InCaCl₃ (Cmcm, #63) was studied in GW (G0W0 from r2SCAN), where its computed smallest direct gap equals 5.689 eV.
Within r2SCAN+D3(BJ), In₄SSe₃Te₂ (R3m, #160) is found to have a lowest optical phonon at the zone centre (negative if imaginary) of -62.33 cm⁻¹.
Bi₂Na₂O₂SSe (P4mm, #99) was studied in PBEsol, where its hole mass (harmonic mean over directions) equals 0.682 m_e.
Within PBEsol, MoTi₂Mg (P4/mmm, #123) is found to have a density of states within about 0.2 eV of the Fermi level of 1.061 states/eV per atom, a mean Fermi velocity of 2.583 10⁵ m/s, a shear modulus (Hill average) of 35.24 GPa, a Young's modulus (Hill average) of 94.22 GPa, an elastic constant C11 of 205.0 GPa and an elastic constant C12 of 87.20 GPa.